{"formula": "amorphous indium zinc oxide with an atomic In:Zn ratio of 1:3", "case": "O atom (of a hydroxyl; neighbours Zn at 2.05 Å (which has 4 O), In at 2.21 Å (6 O), Zn at 2.25 Å (5 O); H at 0.989 Å; 0.99 Å from the defect) at interstitial H (charge -1; as a hydroxyl; nearest metals Zn at 2.0 Å, Zn at 2.2 Å, Zn at 2.6 Å, In at 2.6 Å and Zn at 2.7 Å)", "xc": "r²SCAN ΔSCF", "remark": "a learned potential made the glass; it may ionize in a larger cell; metals trap two of the electrons, and in HSE06 such forms are almost never as stable as charge +1; without the cell's charged background, about 0.2 eV higher per unit of positive charge", "O 1s BE shift vs. mean O BE of the defect-free film [eV]": 0.58}
{"formula": "amorphous SiO₂ with 4.1 OH groups/nm²", "case": "O atom (in CH2O; bonded to C, and to Si of the surface) of reacted HCHO (inserted into a surface Si-O bond), θ = 0.69 nm⁻²", "xc": "HSE06 ΔSCF on r²SCAN+rVV10 geometries", "remark": "not checked against measurements; one small patch, and a learned potential made the glass; the surface is metastable, as it has a lower form; other products may be lower", "O 1s binding energy shift relative to O bonded to C in gas-phase HCHO [eV]": -0.96}
{"formula": "dimerized Si(100) (2×1) fully covered by OH/H pairs, one per dimer, with the OH groups in line along one side of the row", "case": "O atom (in C2HF3O2; bonded to H and C) of reacted CF3COOH (inserted into a surface Si-Si bond), θ = 0.85 nm⁻²", "xc": "PBEsol ΔSCF on r²SCAN+rVV10 geometries", "remark": "not checked against measurements; other products may be lower", "O 1s binding energy shift relative to O bonded to H and C in gas-phase CF₃COOH [eV]": -3.62}
{"formula": "HfO₂ on InAs(001) with In termination", "case": "O atom (bonded to 3 Hf at 2.00 to 2.11 Å; 1.7 Å into the amorphous HfO2 from the interface) in a stack", "xc": "HSE06 ΔSCF", "remark": "atoms' shifts narrowly missed their lab check; one small model of the interface", "O 1s CLS vs. mean BE inside a-HfO₂ [eV]": -0.40}
{"formula": "monoclinic zirconium(IV) oxide", "case": "Ti_{Zr}, charge 0, atom: O with 3 Zr at 2.13 to 2.22 Å and 1 Ti at 2.33 Å, 2.3 Å from the defect", "xc": "PBEsol ΔSCF on r²SCAN geometries", "remark": "such values missed their lab check", "O 1s core-level shift relative to the same site in the perfect crystal [eV]": -0.23, "O 1s XPS chemical shift vs. the mean of all oxygen sites in the defect-free crystal [eV]": -0.01}
{"formula": "a-In–Ga–Zn–O with cation ratio In:Ga:Zn = 10:1:1", "case": "O atom (neighbours Ga at 1.88 Å (which has 4 O), In at 2.09 Å (5 O), In at 2.18 Å (5 O), In at 2.58 Å (6 O); 2.48 Å from the defect) at an O vacancy (charge +2; the missing O was bonded to 3 In; nearest metals In at 2.3 Å, In at 2.3 Å, In at 2.5 Å, In at 3.1 Å and In at 3.2 Å)", "xc": "HSE06 ΔSCF on r²SCAN geometries", "remark": "not checked against measurements; a learned potential made the glass; without the cell's charged background, about 0.2 eV higher per unit of positive charge", "O 1s BE shift vs. mean O BE of the defect-free film [eV]": 0.70}
{"formula": "a-In–Ga–Zn–O with cation ratio In:Ga:Zn = 3:1:1", "case": "O atom (neighbours In at 2.01 Å (which has 5 O), In at 2.08 Å (6 O), In at 2.16 Å (5 O); 2.69 Å from the defect) at an O vacancy (charge +2; the missing O was bonded to 2 In and 2 Zn; nearest metals Zn at 2.2 Å, In at 2.4 Å, In at 2.5 Å, Zn at 2.7 Å and Ga at 3.4 Å)", "xc": "r²SCAN ΔSCF", "remark": "not checked against measurements; a learned potential made the glass; without the cell's charged background, about 0.2 eV higher per unit of positive charge", "O 1s BE shift vs. mean O BE of the defect-free film [eV]": -0.18}
{"formula": "amorphous indium gallium oxide with an atomic In:Ga ratio of 3:1", "case": "O atom (of those within 4 Å) whose 1s level changes most at interstitial H (charge -1)", "xc": "LAK ΔSCF on r²SCAN geometries", "remark": "not checked against measurements; a learned potential made the glass; without the cell's charged background, about 0.2 eV higher per unit of positive charge; some sites aren't minima in HSE06; some sites include a lasting rearrangement of the glass; most sites probably have a lower form", "mean O 1s core-level binding-energy shift over 16 sites (relative to the O mean in the defect-free film) [eV]": -0.40, "shift in O 1s core-electron binding energy (ΔCEBE) from the O average of the film without defects, minimum of 16 sites [eV]": -1.03, "maximum ΔE_B(O 1s) over 16 sites, referenced to the mean for O in the defect-free film [eV]": 0.32, "O 1s XPS binding energy shift from the oxygen average of the defect-free film, mean of the 5 sites coordinated to 2 In and 1 Ga [eV]": -0.34, "average O 1s binding energy shift of the 3 O atoms coordinated by 3 In, with respect to the O average in the defect-free film [eV]": -0.84, "average O 1s binding energy shift of the 4 O atoms coordinated by 4 In, with respect to the O average in the defect-free film [eV]": -0.57}
{"formula": "non-crystalline Ga₂O₃", "case": "O atom (of a hydroxyl; neighbours Ga at 1.78 Å (which has 4 O); H at 0.978 Å; 0.98 Å from the defect) at interstitial H (charge -1; as a hydroxyl; nearest metals Ga at 2.4 Å, Ga at 2.7 Å, Ga at 2.8 Å, Ga at 2.9 Å and Ga at 3.1 Å)", "xc": "r²SCAN ΔSCF", "remark": "a learned potential made the glass; metals trap two of the electrons, and in HSE06 such forms are almost never as stable as charge +1; without the cell's charged background, about 0.2 eV higher per unit of positive charge", "O 1s BE shift vs. mean O BE of the defect-free film [eV]": -0.17}
{"formula": "o-phase Hf₀.₅Zr₀.₅O₂(100) on an amorphous Al₂O₃ layer", "case": "O atom (bonded to 2 Al at 1.79 to 1.92 Å and 1 Zr at 2.22 Å; 1.0 Å into the amorphous Al2O3 from the interface) in a stack", "xc": "r²SCAN ΔSCF on HSE06 geometries", "remark": "atoms' shifts narrowly missed their lab check; one small model of the interface; the alloy is an ordered stand-in; includes this model's interface dipole", "O 1s BE shift (vs. mean line inside orthorhombic Hf₀.₅Zr₀.₅O₂) [eV]": 0.11}
{"formula": "underdense amorphous InGaZnO₄ of density 4.75 g/cm³", "case": "O atom (of a hydroxyl; neighbours Ga at 1.97 Å (which has 4 O), In at 2.14 Å (5 O), Zn at 2.47 Å (4 O); H at 0.981 Å; 0.98 Å from the defect) at interstitial H (charge +1; as a hydroxyl; nearest metals Ga at 2.4 Å, In at 2.7 Å, Zn at 2.9 Å, In at 2.9 Å and Zn at 3.2 Å)", "xc": "r²SCAN ΔSCF", "remark": "a learned potential made the glass; without the cell's charged background, about 0.2 eV higher per unit of positive charge", "O 1s BE shift vs. mean O BE of the defect-free film [eV]": 2.05}
{"formula": "ordered Hf₀.₅Zr₀.₅O₂", "sg": "Pc, No. 7", "case": "F_{O}-Hᵢ complex, polar orthorhombic phase, Hf and Zr in alternate (001) planes, charge -2, on the O site with 2 Zr at 2.04 to 2.16 Å and 1 Hf at 2.13 Å, atom: O with 2 Hf at 2.05 to 2.14 Å and 2 Zr at 2.06 to 2.88 Å, 2.7 Å from the defect", "xc": "HSE06 ΔSCF on r²SCAN geometries", "remark": "such values missed their lab check", "O 1s core-level shift relative to the same site in the perfect crystal [eV]": -0.70, "O 1s XPS chemical shift vs. the mean of all oxygen sites in the defect-free crystal [eV]": -0.47}